Ag4Zn2Si2Se5S3 (space group P1) was studied in PBEsol, where its density equals 5.191 g/cm³, its average nearest-neighbour interatomic distance equals 2.297 angstrom, its a-axis lattice constant equals 6.537 angstrom, its unit-cell edge length b equals 6.744 angstrom, its lattice constant c equals 8.049 angstrom and its average distance between S and its 4 nearest neighbours equals 2.362 angstrom.
LiSr2CuO4 (space group P4/mmm) was studied in r²SCAN, where its density equals 4.908 g/cm³, its average nearest-neighbour interatomic distance equals 2.069 angstrom, its a-axis lattice constant equals 5.532 angstrom, its lattice constant c equals 3.424 angstrom and its mean Cu-site bond distance (CN = 4) equals 1.859 angstrom.
In the lab, LuVO4 (zircon type, I41/amd) shows a density of 6.23 g/cm³. Within r²SCAN, scheelite-type LuVO4 (space group I41/a) is found to have a density of 7.094 g/cm³, an average nearest-neighbour interatomic distance of 1.820 angstrom, an a-axis lattice constant of 4.970 angstrom, a lattice constant c of 10.99 angstrom and a mean Lu-site bond distance (CN = 8) of 2.319 angstrom.
Within r²SCAN, NNb₂Ta (space group Cmmm) is found to have a density of 10.62 g/cm³, an average nearest-neighbour interatomic distance of 2.152 angstrom, an a-axis lattice constant of 4.596 angstrom, a unit-cell edge length b of 8.810 angstrom, a lattice constant c of 2.942 angstrom and a mean Nb-site bond distance (CN = 2) of 2.104 angstrom.
AlGaSb₂ (space group Pmc2₁) was studied in r²SCAN, where its density equals 4.844 g/cm³, its average nearest-neighbour interatomic distance equals 2.658 angstrom, its a-axis lattice constant equals 4.343 angstrom, its unit-cell edge length b equals 7.508 angstrom, its lattice constant c equals 7.154 angstrom and its mean Sb-site bond distance (CN = 4) equals 2.666 angstrom.
Ge₃Ti (space group I4/mmm) was studied in PBEsol, where its density equals 6.680 g/cm³, its average nearest-neighbour interatomic distance equals 2.695 angstrom, its a-axis lattice constant equals 3.812 angstrom, its lattice constant c equals 9.095 angstrom and its mean Ge-site bond distance (CN = 12) equals 2.876 angstrom.
Within r²SCAN, Sc2TaZn6 (space group P6/mmm) is found to have a density of 7.560 g/cm³, an average nearest-neighbour interatomic distance of 2.592 angstrom, an a-axis lattice constant of 7.390 angstrom, a lattice constant c of 3.080 angstrom and a mean Ta-site bond distance (CN = 14) of 2.910 angstrom.
Within r²SCAN, Ti3Ir2NiGa2Al (space group Amm2) is found to have a density of 9.527 g/cm³, an average nearest-neighbour interatomic distance of 2.541 angstrom, an a-axis lattice constant of 3.006 angstrom, a unit-cell edge length b of 12.35 angstrom, a lattice constant c of 7.075 angstrom and a mean Ni-site bond distance (CN = 11) of 2.617 angstrom.
Within r²SCAN, Ag₂KRb₃Sb₂ (space group Pm) is found to have a density of 4.219 g/cm³, an average nearest-neighbour interatomic distance of 3.193 angstrom, an a-axis lattice constant of 6.742 angstrom, a unit-cell edge length b of 6.466 angstrom, a lattice constant c of 7.040 angstrom and a lattice angle β of the conventional cell of 104.6 deg.
Within r²SCAN, AgPt (space group P4/mmm) (3 + 3 superlattice) is found to have a density of 15.58 g/cm³, an average nearest-neighbour interatomic distance of 2.792 angstrom, an a-axis lattice constant of 2.798 angstrom, a lattice constant c of 12.37 angstrom, an average distance between Ag and its 12 nearest neighbours of 2.868 angstrom and an average distance between Pt and its 12 nearest neighbours of 2.808 angstrom.
Cd₄O₈SiSn (space group P2/m) was studied in HSE06, where its density equals 7.297 g/cm³, its average nearest-neighbour interatomic distance equals 2.029 angstrom, its a-axis lattice constant equals 5.517 angstrom, its unit-cell edge length b equals 3.065 angstrom, its lattice constant c equals 9.756 angstrom and its lattice angle β of the conventional cell equals 92.33 deg.
GeZnZr₂ (space group P4/mmm) was studied in r²SCAN, where its density equals 7.177 g/cm³, its average nearest-neighbour interatomic distance equals 2.927 angstrom, its a-axis lattice constant equals 3.058 angstrom, its lattice constant c equals 7.931 angstrom and its mean Ge-site bond distance (CN = 12) equals 2.966 angstrom.
NiTi₃ (space group Pm-3n) was studied in r²SCAN, where its density equals 5.651 g/cm³, its average nearest-neighbour interatomic distance equals 2.531 angstrom, its a-axis lattice constant equals 4.917 angstrom and its mean Ti-site bond distance (CN = 14) equals 2.857 angstrom.
Within r²SCAN, BeCuSb (space group R-3m) is found to have a density of 6.199 g/cm³, an average nearest-neighbour interatomic distance of 2.389 angstrom, an a-axis lattice constant of 3.956 angstrom, a lattice constant c of 23.04 angstrom and a mean Sb-site bond distance (CN = 8) of 2.855 angstrom.
CNZr₂ (space group P6₃/mmc) was studied in r²SCAN, where its density equals 6.700 g/cm³, its average nearest-neighbour interatomic distance equals 2.331 angstrom, its a-axis lattice constant equals 3.280 angstrom, its lattice constant c equals 11.09 angstrom and its mean Zr-site bond distance (CN = 6) equals 2.347 angstrom.
Ni₈V (space group I4/mmm) was studied in r²SCAN, where its density equals 9.030 g/cm³, its average nearest-neighbour interatomic distance equals 2.457 angstrom, its a-axis lattice constant equals 7.412 angstrom, its lattice constant c equals 3.484 angstrom and its mean V-site bond distance (CN = 12) equals 2.459 angstrom.